4H-silicon carbide, platinum-on-silicon substitution (Pt<sub>Si</sub>), 4H polytype, charge 0, spin 1, on the hexagonal site of Si, about Cs symmetry, nucleus: C with 4 Si at 1.88 to 1.89 Å, 4.76 Å from the atom with the most spin by HSE06 (remark: the ground state is unsure) → smallest-magnitude principal value of the ¹³C hyperfine tensor 6.68 MHz, principal ¹³C hyperfine coupling constant of intermediate magnitude 6.78 MHz, principal ¹³C hyperfine coupling constant of largest magnitude 10.5 MHz, part of the ¹³C hyperfine constant a<sub>iso</sub> due to core-electron spin polarization -1.15 MHz
an O vacancy with added 2 H near the interface of Al2O3 on GaN(0001), 0.8 Å into the amorphous Al2O3 from interface 1, the Ga face, (0001), of GaN against Al2O3 by HSE06 (remark: one site in one model; one charge is only metastable; this method missed its lab check) → ε(+2/+1) − E<sub>VBM</sub>, GaN 3.94 eV
F absorbed interstitially just under the (100) surface of Cu, F areal density 1.7 nm⁻², energetically preferred site between 2.15 and 4.3 Å deep by r2SCAN+rVV10 on rescaled rev-vdW-DF2 geometries (remark: the same calculation in rev-vdW-DF2 missed its lab check on pure metals; reference state: has an imaginary mode, so a lower structure may lie near) → ΔE relative to on-surface F 3.32 eV
amorphous InGaZnO<sub>4</sub> bearing 6.9 OH groups per square nanometer, surface O atom (bonded to Zn and Ga, and to Al of the adsorbate; 1.0 Å below the adsorbate-free surface's top heavy atom) beside the adsorbed product of the step O-H* + O-AlMe(OiPr)* → (O)2Al(OiPr)* + CH4 (earlier: AlMe2(OiPr) monomer binds at O-H and loses Me as CH4), at a coverage of 0.86/nm² by r2SCAN+rVV10 (remark: one small patch, and a learned potential made the glass; the surface is metastable, as it has a lower form; the product may have lower forms) → d(O–Zn) 1.88 Å, d(O–Ga) 1.91 Å, d(O–Al_ads) 1.76 Å
monoclinic hafnia (space group #14), interstitial nickel atom (Ni<sub>i</sub>), total magnetic moment 1 μB for q = -1 and 0 μB for q = -2 by HSE06 + one-dimensional multiphonon theory (remark: one charge is never the lowest (negative U); a lower electronic state was found; one vibration describes it poorly; such values missed their lab check badly, and real capture can be far faster) → electron trapping cross-section at 300 K, direct multiphonon mechanism, trap charge -1 before capture 2.8e-20 cm², electron trapping cross-section at 150 K, direct multiphonon mechanism, trap charge -1 before capture 4.7e-24 cm², electron trapping cross-section at 450 K, direct multiphonon mechanism, trap charge -1 before capture 8.5e-19 cm², direct multiphonon electron capture coefficient at 300 K for the defect in charge state -1 2.6e-13 cm³/s, local Arrhenius activation energy of the electron-capture cross-section σ<sub>n</sub> at about 300 K, trap charge -1 before capture 0.25 eV
NH<sub>2</sub>O⁻-induced Si–Si bond breaking in water at a Si(OH)<sub>2</sub>-Si edge position of the H-passivated Si10 cage mimicking Si(100), 3 additional explicit water molecules, 1 M etchant, associative mechanism by ωB97M-V/SMD//B3LYP-D4 (remark: this method missed its lab check) → gas-phase electronic term ΔE‡_gas of the Gibbs energy of activation at 25 °C 14.8 kJ/mol, continuum solvation contribution to ΔG‡ at 25 °C 23.6 kJ/mol, ZPE part of the Gibbs barrier (25 °C) -1.0 kJ/mol, thermal enthalpy contribution to the Gibbs free energy of activation at 25 °C -4.4 kJ/mol, entropy correction (-TΔS) to the Gibbs activation energy at 25 °C 10.6 kJ/mol
amorphous In-Zn oxide (In:Zn = 5:1), Zn atom (bonded to 4 O at 1.92 to 2.08 Å), defect-free, quenched sample 7 by r²SCAN (remark: such values missed their lab check; a learned potential made the glass; the sign means little, as η is near 1) → C_Q(⁶⁷Zn) 28.6 MHz, quadrupolar asymmetry 0.95
monoclinic ZrO<sub>2</sub>(-111), initially bare, with O replaced by 2 Cl at 5.3 per nm², recoil ejection of ZrCl3 from the surface, T = 0 K, supercell area 1.33 nm², one trajectory following a 2.031 eV outward normal recoil of the whole ZrCl<sub>3</sub> species, with its Zr atom 1.59 Å deeper than the topmost atom and 3 Zr–Cl bonds to the surface by r2SCAN molecular dynamics (remark: may be off, as the trajectory didn't conserve energy well) → potential energy change ΔV at 38.04 fs along the trajectory 0.53 eV, potential energy change ΔV at 98.04 fs along the trajectory 1.27 eV, potential energy change ΔV at 257.04 fs along the trajectory 1.22 eV, potential energy change ΔV at 410.03 fs along the trajectory 1.40 eV
the reactant complex of the gas-phase abstraction Al(CH3CH(CH3)O)(CH3)2 + Br → Al(CH3C(CH3)O)(CH3)2 + HBr, doublet by PW6B95-D3(BJ)//ωB97X-D3(BJ) (remark: not checked against measurements) → ΔH(298 K) relative to separated reactants -130.3 kJ/mol
2H-MoS2 (space group P63/mmc), C on S's site next to Re on Mo's site, 2H polytype, at the measured lattice, charge 0, Cs symmetry, local vibrational mode: the 2nd highest of 3 by r²SCAN → harmonic vibrational frequency 600 1/cm, harmonic frequency with ¹³C substituted for ¹²C at the defect C atom 578 1/cm
elementary step *HCHO → *HCO + *H on the Si/Ti-terminated (131) facet of TiSi<sub>2</sub> (C54 structure, a < b < c) by optB88-vdW//rev-vdW-DF2 (remark: not checked against measurements) → reaction energy with each species adsorbed separately 0.19 eV
amorphous indium gallium zinc oxide with an atomic ratio of In:Ga:Zn = 5:1:3, O atom (of a hydroxyl; neighbours Ga at 1.87 Å (which has 4 O), In at 2.18 Å (5 O); H at 0.990 Å; 0.99 Å from the defect) at interstitial H (charge +1; as a hydroxyl; nearest metals In at 2.5 Å, Ga at 2.5 Å, Zn at 2.9 Å, In at 2.9 Å and In at 3.1 Å) by r²SCAN (remark: not checked against measurements; a learned potential made the glass; includes a lasting rearrangement of the glass; without the cell's charged background, about 0.2 eV higher per unit of positive charge; with the core hole its sign may differ) → ΔE<sub>B</sub>(O 1s, initial state) with respect to the pristine-film O average 0.98 eV, change in the atom's initial-state O 1s binding energy on introducing the defect 0.81 eV
hexagonal lanthana, vacancy–aluminum complex (V<sub>O</sub>–Al<sub>La</sub>), charge +1, at a 6-fold site of O, C1 but nearly Cs symmetry, local vibrational mode: the 3rd highest of 4, mostly of atoms other than the defect's Al by HSE06 at r2SCAN's lattice (remark: its lab check passed, but had no case like this) → harmonic vibrational frequency 660 1/cm
amorphous gallium zinc oxide with an atomic Ga:Zn ratio of 1:2, O atom (bonded to 3 Ga; to 2 Ga and 1 Zn without the defect; 2.44 Å from the defect) at an O vacancy (charge +2; the missing O was bonded to 1 Ga and 2 Zn; nearest metals Zn at 1.9 Å, Ga at 2.2 Å, Zn at 2.6 Å, Ga at 3.2 Å and Ga at 3.9 Å) by r²SCAN (remark: such values missed their lab check; a learned potential made the glass; includes a lasting rearrangement of the glass) → ¹⁷O NMR quadrupolar coupling parameter C_Q 5.32 MHz, quadrupolar asymmetry 0.32
titanium (Ti) (space group #194), freestanding (10-10) thin film (t = 1.78 nm), 14 atomic planes, both surfaces ending in Ti 0.85 Å above the adjacent plane as cut by RPBE on rescaled r2SCAN geometries (remark: functionals differ widely on its moments) → electronic density of states at the Fermi energy, N(E<sub>F</sub>) 1.12 states/(eV atom)
silicon (Si), hydrogen–sulfur complex (H<sub>i</sub>–S<sub>Si</sub>), charge 0, spin 1/2, about C3v symmetry, nucleus: Si with 4 Si at 2.35 to 2.36 Å, 3.86 Å from the atom with the most spin, mean of 3 alike by HSE06 (remark: the cell is far too small for this state; the isotropic part lacks core polarization) → eigenvalue of A(²⁹Si) closest to zero -21.6 MHz, intermediate-magnitude principal value of the ²⁹Si hyperfine tensor -21.9 MHz, ²⁹Si principal hyperfine coupling constant of largest magnitude -23.6 MHz
amorphous In-Ga-Zn oxide (In:Ga:Zn = 3:1:2), In atom (bonded to 6 O; 3.92 Å from the defect) at an O vacancy holding one H (charge +1; as H on metal; the missing O was bonded to 1 In and 2 Zn; nearest metals Zn at 1.9 Å, Zn at 2.0 Å, In at 2.1 Å, In at 3.3 Å and Ga at 3.4 Å) by HSE06 on r2SCAN geometries (remark: such values missed their lab check, which had only other elements; a learned potential made the glass) → ¹¹⁵In quadrupolar coupling constant C_Q 295 MHz
the aqueous equilibrium [Hf(OH)4(H2O)2] + C4H7NO4 ⇌ [Hf(C4H5NO4)(OH)2(H2O)3] + H2O, ligand, in any protonation state: iminodiacetate by PBE0-D3(BJ)/SMD//B3LYP-D4 with 12 explicit outer waters (remark: not checked against measurements, and ωB97M-V/SMD's mean absolute error on binding constants is 2.5 log units) → log_10 K (25 °C) 9.0
surface decomposition of SiBrI<sub>3</sub>* to SiI<sub>3</sub>* + Br* on the Si termination of Mo<sub>5</sub>Si<sub>3</sub>(110) by RPBE//rev-vdW-DF2 → activation energy from the adsorbed reactant 0.49 eV, E<sub>a</sub>,app (from the gas-phase reactant) -0.19 eV
O vacancy near the interface in HfO<sub>2</sub>/SiO<sub>2</sub>/Si(110), 0.4 Å into the amorphous SiO2 from interface 3, the second interface of SiO2 with HfO2, total charge 0, reaction: Si-Si + H2 → Si-H + H-Si by r2SCAN+rVV10 (remark: one path at one site in one model; the reactants have a lower arrangement; not checked against measurements) → energy change from the isolated neutral site and gaseous H<sub>2</sub> to the initial state 0.18 eV
amorphous In-Ga-Zn oxide (In:Ga:Zn = 3:2:1), O atom (bonded to 2 In and 1 Zn; 3.50 Å from the defect) at interstitial H (charge -1; as a hydroxyl; nearest metals Zn at 2.2 Å, Zn at 2.4 Å, Zn at 2.5 Å, In at 3.0 Å and In at 3.1 Å) by HSE06 on r2SCAN geometries (remark: such values missed their lab check; a learned potential made the glass; the structure isn't a minimum in HSE06; it may ionize in a larger cell; metals trap two of the electrons, and in HSE06 such forms are almost never as stable as charge +1) → ¹⁷O NMR quadrupolar coupling parameter C_Q 5.66 MHz
transition state for the gas-phase protolysis reaction Nb(CH<sub>3</sub>O)<sub>5</sub> + HCl → Nb(CH<sub>3</sub>O)<sub>4</sub>Cl + CH<sub>3</sub>OH, on the singlet surface by ωB97X-D3(BJ) → r(Nb–O) for the bond being broken 2.13 Å, Nb–O Mayer BO (bond being broken) 0.49, r(H–Cl) for the bond being broken 1.65 Å, H–Cl Mayer BO (bond being broken) 0.50, forming Nb–Cl bond length 3.91 Å, Nb–Cl Mayer bond order (forming bond) 0.09
initially bare bixbyite Y2O3(111), after replacing 3.1 O per nm² by 2 Br each, reaction O(surface) + Br2(g) → 2 Br(surface) + 1/2 O2(g), 1.94 nm² cell by HSE06//r2SCAN+rVV10 (remark: not checked against measurements; a rebuilt layer, which a real surface needn't reach) → mean ΔE<sub>rxn</sub> from zero up to this coverage -1.33 eV
aluminum nitride (AlN), nitrogen–zirconium complex (N<sub>i</sub>–Zr<sub>Al</sub>), charge +1, spin 1/2, about C1 symmetry, nucleus: N with 1 N at 1.34 Å, 2 Al at 1.87 to 1.91 Å and 1 Zr at 2.16 Å, part of the defect, 1.34 Å from the atom with the most spin by HSE06 → principal component of A(¹⁴N) with the smallest absolute value -8.42 MHz, ¹⁴N HFC principal value A<sub>ii</sub> (second largest in magnitude) -9.50 MHz, ¹⁴N hyperfine A-tensor eigenvalue with the largest absolute value 36.6 MHz, part of the ¹⁴N hyperfine constant a<sub>iso</sub> due to core-electron spin polarization -14.6 MHz
Ho-doped tetragonal (P42/nmc) Hf<sub>0.5</sub>Zr<sub>0.5</sub>O<sub>2</sub> with Ho on 18.8% of cation sites and compensating vacancies on 4.69% of O sites, zero external stress, random alloy modelled by one Hf<sub>13</sub>Zr<sub>13</sub>Ho<sub>6</sub>O<sub>61</sub> SQS by r²SCAN (remark: not checked against measurements; the tetragonal cell is distorted, and is tetragonal only on average; nearer to cubic than to tetragonal) → mean optical dielectric constant 4.72
aqueous-phase scission of the silicon–oxygen bond in Si(OH)<sub>3</sub>-OSi(OH)<sub>3</sub> (a molecular model for SiO<sub>2</sub>) by HF, 4 additional explicit water molecules, 1 M etchant, associative mechanism by ωB97M-V/SMD//B3LYP-D4 (remark: this method missed its lab check) → Gibbs energy change ΔG for forming the prereaction complex from the separated reactants at 25 °C 17.8 kJ/mol, G<sub>rel</sub> of the 1st TS (forming Si–F bond, 25 °C, zero at separated reactants) 56.8 kJ/mol, Gibbs energy change from the separated reactants to the first intermediate (adduct) at 25 °C 25.9 kJ/mol, Gibbs energy ΔG of transition state 2 (transfer of hydrogen) relative to the infinitely separated reactants at 25 °C 32.2 kJ/mol, ΔG of the second intermediate vs. separated reactants (adduct, 25 °C) 32.0 kJ/mol, free energy at 25 °C of the third activated complex (cleavage of the Si-O bond) with the separated reactants taken as zero 34.0 kJ/mol
gaseous Ru(NH2)(hfac)(CO)2, name: amidodicarbonyl(hexafluoroacetylacetonato)ruthenium by binary-encounter-Bethe (BEB) theory on Hartree-Fock orbitals with an ωB97M-V threshold (remark: not checked against measurements) → total electron impact ionisation cross-section at 70 eV 25.0 Å², total electron impact ionisation cross-section at 100 eV 26.4 Å², total electron impact ionisation cross-section at 200 eV 23.6 Å², total electron impact ionisation cross-section at 500 eV 15.2 Å², total electron impact ionisation cross-section at 1000 eV 9.61 Å²
diamond (carbon), substitutional chromium dopant (Cr<sub>C</sub>), ground-state configuration in each charge state by DD-r2SCAN → relaxation volume (charge state -1, electron reservoir at the VBM) 10.1 Å^3, relaxation volume in charge state -1 with the Fermi level at the conduction band minimum 9.3 Å^3, minimum dE_f/dε over defect orientations for biaxial tensile strain in the (001) plane, q = -1, E<sub>F</sub> at the VBM -557 meV/%, max. slope of formation energy vs. (001) biaxial tensile strain across orientational variants of the defect, q = -1, E<sub>F</sub> = VBM -478 meV/%, strain sensitivity of the defect formation energy under [110] uniaxial tensile stress, signed minimum over orientations (q = -1, Fermi level at VBM) -276 meV/%, max. dE_f/dε over orientations (uniaxial stress ∥ [110], tensile ε > 0, q = -1, E<sub>F</sub> = E<sub>VBM</sub>) -237 meV/%
wurtzite beryllium oxide, vacancy–gallium complex (V<sub>Be</sub>–Ga<sub>Be</sub>), at the global minimum of its migration energy profile by HSE06 (remark: a rival form or path lies close; not checked against measurements) → lowest eigenvalue of the elastic dipole tensor in charge state -1, with the Fermi level at the VBM (positive for lattice expansion) 4.7 eV, P<sub>2</sub> (principal elastic dipole components ordered P<sub>1</sub> ≤ P<sub>2</sub> ≤ P<sub>3</sub>, positive = expansive), q = -1, E<sub>F</sub> = E<sub>VBM</sub> 20.5 eV, highest principal component of the elastic dipole tensor, P<sub>max</sub> (charge state -1, Fermi level at the valence band maximum, positive for expansion of the host) 21.0 eV
Ir(100) with adsorbed CH<sub>3</sub>C(CH<sub>2</sub>)OH by detailed balance with unit sticking on rev-vdW-DF2 (remark: this method missed its lab check on binding energies) → log10 of the desorption rate constant in s⁻¹ at 200 °C -0.7, log10 of the desorption rate constant in s⁻¹ at 300 °C 2.6, log10 of the desorption rate constant in s⁻¹ at 400 °C 4.9
the gas-phase protolysis Hf(N(CH3)2)3Cp + N2H4 → Hf(N(CH3)2)2(NH2NH)Cp + HN(CH3)2 by transition-state theory with Eckart tunneling on ωB97M-V//ωB97X-D3(BJ) (remark: this method missed its lab check on rates) → log₁₀[k<sub>∞</sub>(100 °C)/(cm³ molec⁻¹ s⁻¹)] -18.6, log₁₀[k<sub>∞</sub>(200 °C)/(cm³ molec⁻¹ s⁻¹)] -18.1, log₁₀[k<sub>∞</sub>(300 °C)/(cm³ molec⁻¹ s⁻¹)] -17.7, log₁₀[k<sub>∞</sub>(400 °C)/(cm³ molec⁻¹ s⁻¹)] -17.4
α-cristobalite SiO<sub>2</sub>(101) with 4.9 Q³ silanols/nm², Si atom (in C4H13N2OSi; bonded to O and 2 N, and to O of the surface) of the adsorbed product of the step O-SiH(NMe2)2* + H2O2 → O-Si(NMe2)2(OH)* + H2O (earlier: SiH(NMe2)3 binds at O-H and loses NMe2 as HNMe2), at a coverage of 0.61/nm² by PBEsol ΔSCF on r2SCAN+rVV10 geometries (remark: not checked against measurements; the product may have lower forms) → Si 2p3/2 core-level shift with respect to Si with H and 3 N neighbors in free SiH(NMe2)3 1.52 eV